(101) Fe₂PtAl₃ surface (P4/mmm), thickness t = 11.0 Å by SOGGA => DOS near EF (about ±0.2 eV) 0.713 states/eV per atom, spin polarisation of the electronic states near the Fermi level -23.64 %, maximum spin magnetic moment on a single atom 2.683 μ_B
SrZnSn2 (P21/m), (010) surface, 11.3 Å film by HISS => DOS near EF (about ±0.2 eV) 0.331 states/eV per atom
RuPt₃ (P4/mmm) by r2SCAN (remark: doubtful) => DOS near EF (about ±0.2 eV) 1.084 states/eV per atom
(010) MgY₃Pd₂CuAl₂ surface (Amm2), thickness t = 18.5 Å by vdW-DF-C09 => DOS near EF (about ±0.2 eV) 0.676 states/eV per atom
(10-11) La₆Al₇ surface (R-3m), thickness t = 9.9 Å by HSE06 => DOS near EF (about ±0.2 eV) 0.724 states/eV per atom
Hf₃Ta₂S₂Se₈ (Cm), 2D form, 1-layer by r2SCAN+D3(BJ) => DOS near EF (about ±0.2 eV) 0.320 states/eV per atom
Ti₂CrIr (Fm-3m) by PBEsol => DOS near EF (about ±0.2 eV) 0.841 states/eV per atom, mean Fermi speed 3.339 10⁵ m/s, spin polarisation of the electronic states near the Fermi level -38.39 %, maximum spin magnetic moment on a single atom 0.761 μ_B
(010) Pd₅NiGeSi₂ surface (Amm2), thickness t = 16.9 Å by HSE03 => DOS near EF (about ±0.2 eV) 0.173 states/eV per atom
(100) HfAg₃ surface (P4/nmm), thickness t = 6.4 Å by HSE06 => DOS near EF (about ±0.2 eV) 0.512 states/eV per atom
Ta₂NbC₃ (P-3m1) by MS1 => DOS near EF (about ±0.2 eV) 0.311 states/eV per atom
La₆AlSb₂, thin (10-10)-oriented layer, around 7 Å in thickness, indices relative to the ordered structure's axes by HSE06 => DOS near EF (about ±0.2 eV) 1.272 states/eV per atom
HfSeTe (P-3m1), 2D form, 1-layer by LDA => DOS near EF (about ±0.2 eV) 0.233 states/eV per atom
TaRhAl2 (P4/mmm), (110) surface, 8.3 Å film by HSE06 => DOS near EF (about ±0.2 eV) 0.435 states/eV per atom
V2W (P-3m1) by r2SCAN+D3(BJ) => DOS near EF (about ±0.2 eV) 1.171 states/eV per atom, mean Fermi speed 3.479 10⁵ m/s
(010) MgIrP surface (P2₁/c), thickness t = 7.7 Å by LDA => DOS near EF (about ±0.2 eV) 0.404 states/eV per atom
Ca₂LaAg₂Ge₂, thin (11-20)-oriented layer, around 11 Å in thickness, indices relative to the ordered structure's axes, outermost Ag exchanged for Cu by HSE06 => DOS near EF (about ±0.2 eV) 0.353 states/eV per atom